First-principles data

Calculations on Fe on Ga's site next to interstitial Be in wurtzite GaN (space group P63mc) (charge +1, spin 2, about Cs symmetry, nucleus: Ga with 4 N at 1.88 to 2.02 Å and 1 Be at 2.27 Å, 3.6 Å from the atom with the most spin, mean of 2 alike) with HSE06 (remark: the isotropic part lacks core polarization) yield a Fermi contact term for ⁶⁹Ga of 6.75 MHz and a ⁶⁹Ga anisotropic hyperfine parameter b (A∥ = a + 2b) of 0.65 MHz.

With r²SCAN on HSE06 geometries, we obtain for Fe on Ga's site next to Zn on Ga's site in beta-Ga2O3 (space group C2/m) (charge +1, spin 3/2, on the Ga site with 4 O at a mean 1.84 Å and the Ga site with 6 O at a mean 2.00 Å, about C1 symmetry, nucleus: Ga with 6 O at 1.91 to 2.11 Å, 3.09 Å from the atom with the most spin) (remark: the ground state is unsure; the isotropic part lacks core polarization; in a test radical the isotropic part was over 25% off the all-electron value) a Fermi contact term for ⁶⁹Ga of 6.15 MHz and a ⁶⁹Ga anisotropic hyperfine parameter b (A∥ = a + 2b) of 1.06 MHz.